First-principles data

We ran DFT (r2SCAN) on antipolar orthorhombic (Pbca) Hf0.5Zr0.5O2 with Ca on 3.12% of the cation sites and compensating vacancies on 1.56% of the O sites (clamped to the polar phase's (001) plane at 0% biaxial strain, in its own lowest orientation, one quasi-random Zr16Hf15CaO63 cell) (remark: not checked against measurements) and found that its energy relative to the polar o-phase (Pca2_1) film is -10.1 meV per formula unit.
When polar orthorhombic ZrO2 (space group 29) with cation-site Mg at 3.12% and compensating O vacancies on 1.56% of the O sublattice (clamped to the polar phase's (111) plane at -1% biaxial strain, in its own lowest orientation, one quasi-random Zr31MgO63 cell) is calculated with DFT (LDA) (remark: not checked against measurements), the energy relative to the polar o-phase (Pca2_1) film is 0.0 meV per formula unit.
When the P21/c monoclinic phase of Hf0.5Zr0.5O2 with La dopants at 6.25% of cation sites and charge-neutralizing O vacancies at 1.56% of sites (clamped to the polar phase's (001) plane at -1% biaxial strain, in its own lowest orientation, one quasi-random Hf15Zr15La2O63 cell) is calculated with HSE06 on r2SCAN+rVV10 geometries (remark: not checked against measurements), the energy relative to the polar o-phase (Pca2_1) film is -24.0 meV per formula unit.
When Ce-doped polar orthorhombic HfO2 (Pca2₁) with Ce on 6.25% of cation sites (clamped to the polar phase's (001) plane at 0% biaxial strain, in its own lowest orientation, one quasi-random Hf30Ce2O64 cell) is calculated with r2SCAN+rVV10 (remark: not checked against measurements), the energy relative to the polar o-phase (Pca2_1) film is 0.0 meV per formula unit.
We ran DFT-PBEsol on the P21/c monoclinic phase of Hf0.5Zr0.5O2 with Gd dopants at 6.25% of cation sites and charge-neutralizing O vacancies at 1.56% of sites (clamped to the polar phase's (001) plane at +1% biaxial strain, in its own lowest orientation, one quasi-random Hf15Zr15Gd2O63 cell) (remark: not checked against measurements) and found that its energy relative to the polar o-phase (Pca2_1) film is -40.3 meV per formula unit.
We ran DFT-PBEsol on polar orthorhombic HfO2 (space group Pca2₁) (clamped to the polar phase's (011) plane at +2% biaxial strain, in its own lowest orientation) (remark: not checked against measurements) and found that its energy relative to the polar o-phase (Pca2_1) film is 0.0 meV per formula unit.
When HfO2 + 3.12 at.% Ca (cation basis), orthorhombic Pbca, antipolar, with 1.56% of O sites empty to balance the dopant charge (clamped to the polar phase's (111) plane at +3% biaxial strain, in its own lowest orientation, one quasi-random Hf31CaO63 cell) is calculated with DFT (LDA) (remark: not checked against measurements), the energy relative to the polar o-phase (Pca2_1) film is -0.3 meV per formula unit.
We ran DFT (r2SCAN) on tetragonal (P42/nmc) ZrO2:Ba with Ba at a cation-site fraction of 3.12% and compensating V_O at an O-site fraction of 1.56% (clamped to the polar phase's (001) plane at -1% biaxial strain, in its own lowest orientation, one quasi-random Zr31BaO63 cell) (remark: the same calculation in r2SCAN+rVV10 missed its lab check) and found that its energy relative to the polar o-phase (Pca2_1) film is 33.3 meV per formula unit.
When Ge-doped monoclinic Hf0.5Zr0.5O2 (P21/c) with 6.25% of cation sites substituted (clamped to the polar phase's (001) plane at 0% biaxial strain, in its own lowest orientation, one quasi-random Hf15Zr15Ge2O64 cell) is calculated with DFT (LDA) (remark: not checked against measurements), the energy relative to the polar o-phase (Pca2_1) film is -27.9 meV per formula unit.
We ran DFT (LDA) on Si-doped polar orthorhombic HfO2 (Pca2₁) with Si on 6.25% of cation sites (clamped to the polar phase's (111) plane at 0% biaxial strain, in its own lowest orientation, one quasi-random Hf30Si2O64 cell) (remark: not checked against measurements) and found that its energy relative to the polar o-phase (Pca2_1) film is 0.0 meV per formula unit.
We ran HSE06 on r2SCAN+rVV10 geometries on Ce-doped monoclinic Hf0.5Zr0.5O2 (P21/c) with 6.25% of cation sites substituted (clamped to the polar phase's (111) plane at 0% biaxial strain, in its own lowest orientation, one quasi-random Hf15Zr15Ce2O64 cell) (remark: not checked against measurements; the monoclinic phase is strongly distorted) and found that its energy relative to the polar o-phase (Pca2_1) film is 14.3 meV per formula unit.
When t-phase Hf0.5Zr0.5O2 (space group P42/nmc) (clamped to the polar phase's (001) plane at -3% biaxial strain, in its own lowest orientation, one quasi-random Hf16Zr16O64 cell) is calculated with DFT (LDA) (remark: the same calculation in r2SCAN+rVV10 missed its lab check), the energy relative to the polar o-phase (Pca2_1) film is 1.0 meV per formula unit.
We ran DFT-PBEsol on tetragonal ZrO2:Si (P42/nmc, Si at 6.25% of cations) (clamped to the polar phase's (001) plane at -2% biaxial strain, in its own lowest orientation, one quasi-random Zr30Si2O64 cell) (remark: the same calculation in r2SCAN+rVV10 missed its lab check) and found that its energy relative to the polar o-phase (Pca2_1) film is -38.2 meV per formula unit.
When orthorhombic antipolar Hf0.5Zr0.5O2 (space group No. 61, Pbca) containing titanium on 6.25% of its cation sites (clamped to the polar phase's (111) plane at -3% biaxial strain, in its own lowest orientation, one quasi-random Hf15Zr15Ti2O64 cell) is calculated with HSE06 on r2SCAN+rVV10 geometries (remark: not checked against measurements), the energy relative to the polar o-phase (Pca2_1) film is -22.8 meV per formula unit.
When tetragonal ZrO2:Ti (P42/nmc, Ti at 6.25% of cations) (clamped to the polar phase's (001) plane at -1% biaxial strain, in its own lowest orientation, one quasi-random Zr30Ti2O64 cell) is calculated with DFT (LDA) (remark: the same calculation in r2SCAN+rVV10 missed its lab check), the energy relative to the polar o-phase (Pca2_1) film is 8.4 meV per formula unit.
We ran HSE06 on r2SCAN+rVV10 geometries on ZrO2 + 6.25 at.% Sc (cation basis), orthorhombic Pbca, antipolar, with 1.56% of O sites empty to balance the dopant charge (clamped to the polar phase's (001) plane at 0% biaxial strain, in its own lowest orientation, one quasi-random Zr30Sc2O63 cell) (remark: not checked against measurements) and found that its energy relative to the polar o-phase (Pca2_1) film is -2.8 meV per formula unit.
When polar orthorhombic Hf0.5Zr0.5O2 (space group 29) with cation-site Ga at 6.25% and compensating O vacancies on 1.56% of the O sublattice (clamped to the polar phase's (001) plane at -3% biaxial strain, in its own lowest orientation, one quasi-random Hf15Zr15Ga2O63 cell) is calculated with DFT-PBEsol (remark: not checked against measurements), the energy relative to the polar o-phase (Pca2_1) film is -56.4 meV per formula unit.
When polar orthorhombic ZrO2 (space group 29) with cation-site Al at 6.25% and compensating O vacancies on 1.56% of the O sublattice (clamped to the polar phase's (111) plane at +2% biaxial strain, in its own lowest orientation, one quasi-random Zr30Al2O63 cell) is calculated with DFT (r2SCAN) (remark: not checked against measurements; the polar phase is strongly distorted; the best-oriented polar phase is strongly distorted), the energy relative to the polar o-phase (Pca2_1) film is 0.0 meV per formula unit.
We ran DFT (r2SCAN) on polar orthorhombic HfO2 (space group 29) with cation-site Ba at 3.12% and compensating O vacancies on 1.56% of the O sublattice (clamped to the polar phase's (111) plane at +1% biaxial strain, in its own lowest orientation, one quasi-random Hf31BaO63 cell) (remark: not checked against measurements) and found that its energy relative to the polar o-phase (Pca2_1) film is 0.0 meV per formula unit.
When monoclinic (P21/c) HfO2 with Al on 6.25% of the cation sites and compensating vacancies on 1.56% of the O sites (clamped to the polar phase's (001) plane at -2% biaxial strain, in its own lowest orientation, one quasi-random Hf30Al2O63 cell) is calculated with HSE06 on r2SCAN+rVV10 geometries (remark: not checked against measurements), the energy relative to the polar o-phase (Pca2_1) film is -52.4 meV per formula unit.
We ran DFT-PBEsol on tetragonal (P42/nmc) Hf0.5Zr0.5O2:Mg with Mg at a cation-site fraction of 3.12% and compensating V_O at an O-site fraction of 1.56% (clamped to the polar phase's (111) plane at +3% biaxial strain, in its own lowest orientation, one quasi-random Zr16Hf15MgO63 cell) (remark: the same calculation in r2SCAN+rVV10 missed its lab check; the tetragonal cell is distorted, and is tetragonal only on average) and found that its energy relative to the polar o-phase (Pca2_1) film is -6.6 meV per formula unit.
We ran DFT (LDA) on the P21/c monoclinic phase of ZrO2 with Ca dopants at 3.12% of cation sites and charge-neutralizing O vacancies at 1.56% of sites (clamped to the polar phase's (001) plane at -2% biaxial strain, in its own lowest orientation, one quasi-random Zr31CaO63 cell) (remark: not checked against measurements) and found that its energy relative to the polar o-phase (Pca2_1) film is -19.2 meV per formula unit.
When antipolar orthorhombic (Pbca) HfO2 with Mg on 3.12% of the cation sites and compensating vacancies on 1.56% of the O sites (clamped to the polar phase's (001) plane at +1% biaxial strain, in its own lowest orientation, one quasi-random Hf31MgO63 cell) is calculated with r2SCAN+rVV10 (remark: not checked against measurements), the energy relative to the polar o-phase (Pca2_1) film is -20.5 meV per formula unit.
We ran r2SCAN+rVV10 on the P21/c monoclinic phase of Hf0.5Zr0.5O2 with Y dopants at 6.25% of cation sites and charge-neutralizing O vacancies at 1.56% of sites (clamped to the polar phase's (111) plane at 0% biaxial strain, in its own lowest orientation, one quasi-random Hf15Zr15Y2O63 cell) (remark: not checked against measurements; the monoclinic phase is strongly distorted) and found that its energy relative to the polar o-phase (Pca2_1) film is 43.0 meV per formula unit.
We ran HSE06 on r2SCAN+rVV10 geometries on polar orthorhombic ZrO2 (space group 29) with cation-site Y at 6.25% and compensating O vacancies on 1.56% of the O sublattice (clamped to the polar phase's (111) plane at -2% biaxial strain, in its own lowest orientation, one quasi-random Zr30Y2O63 cell) (remark: not checked against measurements) and found that its energy relative to the polar o-phase (Pca2_1) film is -0.5 meV per formula unit.
When antipolar orthorhombic (Pbca) HfO2 with Ti on 6.25% of the cation sites (clamped to the polar phase's (111) plane at +1% biaxial strain, in its own lowest orientation, one quasi-random Hf30Ti2O64 cell) is calculated with HSE06 on r2SCAN+rVV10 geometries (remark: not checked against measurements), the energy relative to the polar o-phase (Pca2_1) film is -1.5 meV per formula unit.
When polar orthorhombic Hf0.5Zr0.5O2 (space group 29) with cation-site Sc at 6.25% and compensating O vacancies on 1.56% of the O sublattice (clamped to the polar phase's (111) plane at +3% biaxial strain, in its own lowest orientation, one quasi-random Hf15Zr15Sc2O63 cell) is calculated with DFT (LDA) (remark: not checked against measurements), the energy relative to the polar o-phase (Pca2_1) film is 0.0 meV per formula unit.
We ran HSE06 on r2SCAN+rVV10 geometries on antipolar orthorhombic (Pbca) ZrO2 (clamped to the polar phase's (111) plane at -2% biaxial strain, in its own lowest orientation) (remark: not checked against measurements) and found that its energy relative to the polar o-phase (Pca2_1) film is -14.5 meV per formula unit.
We ran HSE06 on r2SCAN+rVV10 geometries on the P21/c monoclinic phase of ZrO2 with Sr dopants at 3.12% of cation sites and charge-neutralizing O vacancies at 1.56% of sites (clamped to the polar phase's (001) plane at +1% biaxial strain, in its own lowest orientation, one quasi-random Zr31SrO63 cell) (remark: not checked against measurements) and found that its energy relative to the polar o-phase (Pca2_1) film is -45.3 meV per formula unit.
We ran DFT-PBEsol on polar orthorhombic ZrO2 (space group 29) with cation-site Gd at 6.25% and compensating O vacancies on 1.56% of the O sublattice (clamped to the polar phase's (111) plane at +2% biaxial strain, in its own lowest orientation, one quasi-random Zr30Gd2O63 cell) (remark: not checked against measurements) and found that its energy relative to the polar o-phase (Pca2_1) film is 0.0 meV per formula unit.
When monoclinic (P21/c) ZrO2 with Ge on 6.25% of the cation sites (clamped to the polar phase's (001) plane at 0% biaxial strain, in its own lowest orientation, one quasi-random Zr30Ge2O64 cell) is calculated with HSE06 on r2SCAN+rVV10 geometries (remark: not checked against measurements), the energy relative to the polar o-phase (Pca2_1) film is -29.1 meV per formula unit.
We ran DFT (r2SCAN) on Ce-doped polar orthorhombic ZrO2 (Pca2₁) with Ce on 6.25% of cation sites (clamped to the polar phase's (111) plane at 0% biaxial strain, in its own lowest orientation, one quasi-random Zr30Ce2O64 cell) (remark: not checked against measurements) and found that its energy relative to the polar o-phase (Pca2_1) film is 0.0 meV per formula unit.